Formula; Symmetry; Case; Method; Remark; Result; experiment
α-Ta₂C; P-3m1; +1.6% biaxial strain parallel to (11-20); vdW-DF-C09; without LO-TO splitting; ω_max(Γ) 669 cm-1; -
TaPO₅; P4/nmm; -; DFT (PBEsol); -; calculated band gap 3.82 eV; -
AuRbSe; Cmcm; fixed CsAuSe cell; BEEF-vdW; -; calculated band gap 1.56 eV; -
LaKO₂; P6₃/mmc; -; r²SCAN+D4; -; ε(0) 17.1; -
GaCuBa; P-6m2; -; DFT (r2SCAN); -; "near-Fermi-level density of states (DOS, window half-width ≈ 0.2 eV) 1.002 states/eV per atom; mean magnitude of the group velocity on the Fermi surface 3.501 10⁵ m/s; direction-averaged Drude plasma frequency 4.183 eV; ab-plane unscreened plasma frequency 4.292 eV; intraband plasma frequency ωp (E ∥ c) 3.957 eV; ρ0λ averaged over transport directions 13.40 10⁻¹⁶ Ω m²"; -
Ca₂LiPSe; P4/mmm; -; DFT (PBEsol); -; me* 0.19 m0; -
ordered Sc₂In₀.₅Al₀.₅; P-6m2; -; BEEF-vdW; -; K0 68 GPa; -
ordered Sn₀.₂₅Si₀.₁₂₅Ge₀.₆₂₅; Cm; +2% biaxial strain parallel to (001); GFN1-xTB (tight binding); without LO-TO splitting; ω_max(Γ) 333 cm-1; -
LaAcK₂Te₄; P2/m; -; MACE-MPA-0 (machine-learned potential); without LO-TO splitting; ω_max(Γ) 128 cm-1; -
ordered AuSeBr₀.₂₅Cl₀.₇₅; P1; -; rVV10; -; me* 0.25 m0; -
GaZnAgS₃; Cm; -; evGW0@r²SCAN; -; calculated band gap 2.14 eV; -
KCN; Pnma; -; evGW0@r²SCAN; -; calculated band gap 9.68 eV; -
Hf4ZnP; I422; -; SevenNet-0 (machine-learned potential); -; K0 142 GPa; -
NbRu5Si4; P4/mmm; -; DFT (r2SCAN); -; "density 9.072 g/cm³; mean nearest-neighbour distance 2.509 Å; unit cell dimension a 2.907 Å; unit-cell edge length c 15.39 Å; ⟨d⟩ from the Nb site to its 14 NNs 2.902 Å"; -
hexagonal ZnS; -; -; DFT (r2SCAN); -; "unit cell dimension a 3.804 Å; unit-cell edge length c 6.245 Å; density 4.134 g/cm³; mean nearest-neighbour distance 2.333 Å; d_min(S–first shell) 2.333 Å; longest S bond length in the first coordination shell 2.335 Å"; a = 3.814, c = 6.258 Å (hexagonal), density = 4.09 g/cm³ (wurtzite 2H, X-ray density)
ordered Ga₀.₅Al₀.₅As₀.₅Sb₀.₅; Pmc2₁; -; hybrid DFT (HSE06); -; "unit cell dimension a 4.179 Å; unit-cell edge length b 7.223 Å; unit-cell edge length c 6.872 Å; density 4.698 g/cm³; mean nearest-neighbour distance 2.517 Å; d_min(Sb–first shell) 2.634 Å"; -
Rb₆H₄IBr; C2/m; -; DFT (PBEsol); -; "lowest optical phonon frequency at Γ (imaginary shown as negative) 32.32 cm-1; average electronic part of the relative permittivity 2.905; direction-averaged n(0) 1.704"; -
LiRbSe; P4/nmm; -; DFT (PBEsol); -; volume per atom 25.8 Å^3/atom; -
Zn₂BeMgS₄; P3m1; -; SevenNet-0 (machine-learned potential); -; volume per atom 19.5 Å^3/atom; -
Pt₂RuV; P4/mmm; -; optB88-vdW; -; "near-Fermi-level density of states (DOS, window half-width ≈ 0.2 eV) 0.952 states/eV per atom; mean magnitude of the group velocity on the Fermi surface 3.408 10⁵ m/s; spin polarisation of the electronic states near the Fermi level 34.09 %; maximum spin magnetic moment on a single atom 0.461 Bohr magnetons"; -
ordered Mg₀.₂₅Zn₀.₇₅Se₀.₇₅Te₀.₂₅; P3m1; -0.5% biaxial strain parallel to (11-20); DFT (PBEsol); without LO-TO splitting; ω_max(Γ) 304 cm-1; -
Ni₉FeMn₂; P-3m1; -; DFT (r2SCAN); -; "near-Fermi-level density of states (DOS, window half-width ≈ 0.4 eV) 0.513 states/eV per atom; spin polarisation of the electronic states near the Fermi level -36.94 %; maximum spin magnetic moment on a single atom 3.623 Bohr magnetons"; -
SnAg₂MgS₄; I-4; -; DFT (PBEsol); -; volume per atom 23.2 Å^3/atom; -
WBaSe₄; I4₁/a; -; DFT (PBEsol); -; volume per atom 31.1 Å^3/atom; -
In3SbTe2; Immm; at 0.5 GPa; DFT (PBEsol); -; lowest optical phonon frequency at Γ (imaginary shown as negative) 42.55 cm-1; -
TiPtS2Se2; P3m1; -1% uniaxial strain along [1-100]; rVV10; -; lowest optical phonon frequency at Γ (imaginary shown as negative) 30.52 cm-1; -
Cu3As2O8; P-1; -; MS0; not the ground state; maximum spin magnetic moment on a single atom 0.746 Bohr magnetons; -
PbMg2S2Se; Cmc21; -; DFT (PBEsol); -; me* 0.44 m0; -
ordered In₀.₆Ga₀.₄As₀.₄Sb₀.₆; R3m; -; PET-MAD-S 1.6+D3(BJ) (machine-learned potential); without LO-TO splitting; ω_max(Γ) 249 cm-1; -
TiHf₂N; Immm; -; DFT (r2SCAN); without LO-TO splitting; ω_max(Γ) 630 cm-1; -
SnAuCu; I4mm; -; hybrid DFT (HSE06); -; "near-Fermi-level density of states (DOS, window half-width ≈ 0.2 eV) 0.241 states/eV per atom; GH 19.72 GPa; E_Hill 55.30 GPa; second-order elastic constant C11 91.94 GPa; second-order elastic constant C12 86.48 GPa; second-order elastic constant C13 75.93 GPa"; -
Cu₃CsS₂; C2/m; -; DFT (PBEsol); -; lowest optical phonon frequency at Γ (imaginary shown as negative) 29.33 cm-1; -